Within r2SCAN+rVV10, a gain peak (mostly the C-H stretch of CH3 bonded to N; the 3rd highest in wavenumber of 3 such) in the infrared difference spectrum (after less before, reacting groups only, field normal to the surface, 20 cm-1 line width) of the step O-H* + Hf(NMe2)4 → O-Hf(NMe2)3* + HNMe2 on hydroxylated MgO(111) surface (13.1 bridging OH/nm²) (cell covering 0.9 square nanometres) (remark: such values missed their lab check in r2SCAN+rVV10; the product may have lower forms) is found to have a harmonic wavenumber of 2868 1/cm.
Within G0W0@ωB97X-D3(BJ)//ωB97X-D3(BJ), gaseous CoCp(SMe2) (name: (cyclopentadienyl)(dimethyl sulfide)cobalt) (remark: not checked against measurements) is found to have an electron binding energy of occupied level 1, numbered downward from the highest with degenerate levels taken together of 5.9 eV, an electron binding energy of occupied level 2, numbered downward from the highest with degenerate levels taken together of 6.2 eV, an electron binding energy of occupied level 3, numbered downward from the highest with degenerate levels taken together of 6.7 eV, an electron binding energy of occupied level 4, numbered downward from the highest with degenerate levels taken together of 6.8 eV, an electron binding energy of occupied level 5, numbered downward from the highest with degenerate levels taken together of 7.7 eV and an electron binding energy of occupied level 6, numbered downward from the highest with degenerate levels taken together of 7.9 eV.
A Zn atom (bonded to 4 O and 1 H; to 4 O without the defect; 1.71 Å from the defect) at an O vacancy with one H 2.9 Å away (charge -1; as H on metal; the missing O was bonded to 4 Zn; the metals nearest to the vacant site are Zn at 1.1 Å, Zn at 1.6 Å, Zn at 2.2 Å, Zn at 3.2 Å and Zn at 3.3 Å) in a-In–Ga–Zn–O with cation ratio In:Ga:Zn = 1:1:4 was studied in LAK on r2SCAN geometries (remark: such values missed their lab check; a learned potential made the glass; metals trap two of the electrons, and in HSE06 such forms are almost never as stable as charge +1; includes a lasting rearrangement of the glass), where its zinc-67 quadrupolar coupling C_Q equals 17.3 MHz.
Within r2SCAN+rVV10, HfCp(NMe2)3 adsorbed on hydroxylated β-Ga2O3(010), with 5.8 terminal OH and 5.8 bridging OH per nm² (coverage 0.73 per nm², reacted: HfC11H25N3 (with H2 from the surface, on O)) (remark: not checked against measurements; other products may be lower) is found to have a reaction energy for chemisorption from the gas, with reaction at the surface (negative = exothermic) of -2.57 eV.
A surface Ag atom (bonded to 9 Ag, and to Ti of the adsorbate; 0.1 Å below the adsorbate-free surface's top heavy atom) beside the adsorbed product of the step TiCl4 → TiCl3* + Cl* on Ag(111) (clean surface) (adsorbate coverage of 0.87 per nm²) was studied in r2SCAN ΔSCF on r2SCAN+rVV10 geometries (remark: its lab check passed, but had no case like this; the product may have lower forms), where its Ag 3d5/2 core-level binding energy relative to EF (calibrated against one experimental peak) equals 368.39 eV, its Ag 3d5/2 binding energy shift relative to the substrate peak equals 0.08 eV, its initial-state contribution to the Ag 3d5/2 core-level shift relative to the substrate peak equals 0.26 eV and its screening component of the substrate-referenced silver 3d5/2 binding-energy shift equals -0.18 eV.
Within HISS + transition-state theory with a kT/h prefactor, an O vacancy near the interface of Al2SiO5 on GaN(0001) (5.0 Å into the amorphous Al2SiO5 from interface 1, the Ga face, (0001), of GaN against Al2SiO5, total charge 0, reaction: the O vacancy + H2 → 2 H on its cations) (remark: one path at one site in one model; may include a change elsewhere in the stack; not checked against measurements) is found to have a log₁₀ of the forward reaction rate (s⁻¹) including zero-point energy at 125 °C of -11.8, a log₁₀ of the forward reaction rate (s⁻¹) including zero-point energy at 400 °C of -1.5, a log10 of the reverse-reaction rate per second with zero-point vibrational energy correction, 125 °C of -20.1 and a log10 of the reverse-reaction rate per second with zero-point vibrational energy correction, 400 °C of -6.4.
Within rev-vdW-DF2//r2SCAN+rVV10, the ligand transfer F* + Hacac → acac* + HF, which hands acac to the added Ga atom (originally bonded to 6 F) on GaF3(01-12) with one added GaF3 unit (simulation cell with a 2.01 nm² cross-section parallel to the surface) (remark: not checked against measurements; the product has a lower form) is found to have a ΔEr from isolated reactants to desorbed products of -0.55 eV and a product desorption energy of 0.22 eV.
Within r2SCAN+rVV10, an isolated TiO2(100) slab of 8 cation layers cleaved from bulk anatase (I41/amd) (2×1 supercell, on each face 2 × (3 O → 2 N) per 72 Å²) (remark: not checked against measurements) is found to have a ⟨dM–N⟩ for surface μ_3-N of 1.91 Å, a mean QTAIM charge of surface N with 3 nearest-neighbour cations of -1.43 e, a ⟨dM–O⟩ for surface μ_2-O of 1.89 Å and a mean QTAIM charge of surface O with 2 nearest-neighbour cations of -1.16 e.
non-polar orthorhombic (Pbcn) HfO2 with Nd on 6.25% of the cation sites and compensating vacancies on 1.56% of the O sites (clamped to the polar phase's (001) plane at -2% biaxial strain, in its own lowest orientation, one quasi-random Hf30Nd2O63 cell) was studied in HSE06 on r2SCAN+rVV10 geometries (remark: not checked against measurements; 4f levels left out), where its calculated band gap (counting any defect levels) equals 4.9 eV.
Within r2SCAN ΔSCF on r2SCAN+rVV10 geometries, an F atom (in F5W; bonded to W) of the adsorbed product of the step O-H* + WF6 → O-WF5* + HF on hydroxylated rutile SnO2(110), with 4.7 terminal OH and 4.7 bridging OH per nm² (coverage 0.78 per nm²) (remark: not checked against measurements; the product may have lower forms; less sure, as electrons probably drifted into a level that the hole pulls down) is found to have an EB(F 1s) − EB(F 1s, F bonded to W in WF6 gas) of -3.11 eV and a final-state component ΔE_final of the F 1s shift from F bonded to W in WF6 gas of -1.09 eV.
Br on O's site in monoclinic HfO2 in P21/c (charge +2, spin 1/2, on the O site with 3 Hf at a mean 2.08 Å, about C1 symmetry, nucleus: Hf with 7 O at 2.06 to 2.31 Å and 1 Br at 2.86 Å, 2.17 Å from the atom with the most spin) was studied in HSE (remark: this charge is never the stable one; the isotropic part lacks core polarization), where its isotropic hyperfine coupling constant of ¹⁷⁷Hf equals -11.9 MHz and its dipolar ¹⁷⁷Hf hyperfine coupling constant T (A∥ = a_iso + 2T) equals -0.47 MHz.
Within r2SCAN on r2SCAN+rVV10 geometries, the reaction Si-H + CH3OH → Si-OCH3 + H2 of one molecule with one Si-H bond in amorphous H12Si108 (a-Si:H, 10 at.% H) (at a 1.5 Å bond chosen as representative, where the Si under attack has one H neighbor at 1.50 Å and three Si at 2.33, 2.35 and 2.48 Å, and the leaving H is bound to 1 Si) (remark: not checked against measurements; a learned potential made the glass; some cells of the glass have a lower form) is found to have a reactant complex energy with respect to the isolated molecule and the empty glass of 0.18 eV.
Within r2SCAN molecular dynamics, one impact of a neutral 25 eV Kr atom on fluorine-terminated silicon (100) in the 2×1 reconstruction (one F at each end of every dimer) (normal incidence, impact parameter 1.31 Å to Si (2.5 Å below the top) and 0.63 Å to another Si (3.9 Å below the top), slab at 0 K, depths below the host's highest atom, negative above it) (remark: one trajectory, not a mean) is found to have an instantaneous separation r between the projectile and its nearest neighbour at 1.3 fs of 3.37 Å, an instantaneous separation r between the projectile and its nearest neighbour at 9.8 fs of 2.89 Å, an instantaneous separation r between the projectile and its nearest neighbour at 18.4 fs of 2.50 Å, an instantaneous separation r between the projectile and its nearest neighbour at 27.2 fs of 2.28 Å, an instantaneous separation r between the projectile and its nearest neighbour at 36.1 fs of 2.34 Å and an instantaneous separation r between the projectile and its nearest neighbour at 45.1 fs of 2.63 Å.
Within RPBE//rev-vdW-DF2, hydrogen abstraction from NH3* by acac*, yielding NH2* and Hacac*, on Rh(100) (Hacac: acetylacetone (enol), acac: acetylacetonate) is found to have a barrier height from the separately adsorbed reactants of 0.89 eV.
an O vacancy near the interface of amorphous SiO2 on monolayer MoS2 (4.5 Å into the amorphous SiO2 from interface 1, total charge 0, reaction: Si-Si + H2O → Si-OH + H-Si) was studied in HISS (remark: one path at one site in one model; may include a change elsewhere in the stack; the products have a lower arrangement; not checked against measurements), where its barrier height for the reverse reaction equals 3.13 eV.
Within ωB97M-V//ωB97X-D3(BJ), the gas-phase ligand exchange Rh(C2H4)2(acac) + SiH2Cl2 → Rh(C2H4)2Cl + SiH2ClOC(CH3)(CHC(CH3)(O)) (acac: acetylacetonate) (remark: not checked against measurements) is found to have an enthalpy of reaction at 298 K of 71.1 kJ/mol, a molar Gibbs energy change on reaction at 100 °C and a pressure of 1 bar of 59.9 kJ/mol, a molar Gibbs energy change on reaction at 200 °C and a pressure of 1 bar of 56.9 kJ/mol, a molar Gibbs energy change on reaction at 300 °C and a pressure of 1 bar of 53.9 kJ/mol and a molar Gibbs energy change on reaction at 400 °C and a pressure of 1 bar of 51.0 kJ/mol.